Calculated properties

Compound & Symmetry & Method & Remark & Result \\
\hline
Pd(111) bonded to SiO$_{2}$(0001) (quartz type) & - & r2SCAN+rVV10 & this method failed a lab check: a work of adhesion's change between two substrates & work of separation 0.410 J/m²; work of adhesion (at most twice the metal's surface energy) 0.414 J/m²; contact angle 141 degrees \\
LiF(100) on top of hexagonal MoS$_{2}$(0001) & - & r2SCAN+rVV10 with HSE06 band edges & - & valence offset (film less substrate) -3.68 eV; conduction offset (film less substrate) 6.72 eV \\
P-3m1 Ta2C(0001) on F-43m BP(111)A, fit 3 & - & r2SCAN+rVV10 & - & shortest distance across 2.45 Å; interface dipole 1.52 eV \\
Zn$_{0.5}$Cd$_{0.5}$Se/Cd$_{0.5625}$Mg$_{0.4375}$S heterojunction grown on Zn$_{0.625}$Cd$_{0.375}$Se(001) & - & HSE06 + SOC & - & electron barrier from the first layer into the second 0.271 eV; hole barrier from the first layer into the second 0.931 eV; calculated first layer's gap 1.74 eV; calculated second layer's gap 2.95 eV \\
Ir(001) bonded to SiO$_{2}$(001) (α-cristobalite type) & - & r2SCAN+rVV10 & - & spacing 1.57 Å \\
P63/mmc MoS2(0001) on I4/mmm Ba2ZrS4(110) & - & r2SCAN+rVV10 with HSE06 band edges & - & valence offset (film less substrate) 0.485 eV; conduction offset (film less substrate) 0.569 eV \\
CdSe/Zn$_{0.1875}$Cd$_{0.375}$Mg$_{0.4375}$Se heterojunction grown on Zn$_{0.125}$Cd$_{0.875}$Se(001) & - & HSE06 + SOC & - & electron barrier from the first layer into the second 0.606 eV; hole barrier from the first layer into the second 0.281 eV; calculated first layer's gap 1.37 eV; calculated second layer's gap 2.26 eV \\
Pt(111)/cubic ZnS(111)B junction, coincidence cell 4 & - & r2SCAN+rVV10 & this method failed a lab check: work of separation & work of separation 1.62 J/m² \\
LiAlGe(110) on top of cubic La$_{2}$O$_{3}$(110) & - & r2SCAN+rVV10 with HSE06 band edges & - & valence offset (film less substrate) 4.47 eV; conduction offset (film less substrate) -0.116 eV \\
vertical In2Se3-oct/HfNBr heterostructure of monolayers & - & r2SCAN+rVV10 with HSE06 band edges & - & electron barrier from the lower sheet into the upper -1.35 eV \\
Ta$_{4}$Ni$_{2}$O & Fd$\bar{3}$m, #227 & DFT-r2SCAN & - & volume 14 Å³ per atom \\
NiSi(001)/trigonal GeO$_{2}$(10$\bar{1}$0) junction & - & r2SCAN+rVV10 & - & shortest distance across 1.63 Å \\
In0.4375Ga0.5625As0.9375P0.0625/Al0.5Ga0.5As on GaAs(001) & - & HSE06 + SOC & - & electron barrier from the first layer into the second 0.686 eV; hole barrier from the first layer into the second 0.401 eV; calculated first layer's gap 0.868 eV; calculated second layer's gap 1.96 eV \\
vertical PtSeS/ZrSSe heterostructure of monolayers & - & r2SCAN+rVV10 & - & binding energy 14.4 meV/Å²; spacing 3.34 Å; interface dipole 0.00954 eV \\
ZnSe(110) on top of SnO$_{2}$(100) & - & r2SCAN+rVV10 with HSE06 band edges & - & valence offset (film less substrate) 2.65 eV; conduction offset (film less substrate) 2.14 eV \\
F-43m AlAs(111)A on P63/mmc InSe(0001) & - & r2SCAN+rVV10 with HSE06 band edges & - & valence offset (film less substrate) 1.10 eV; conduction offset (film less substrate) 1.95 eV \\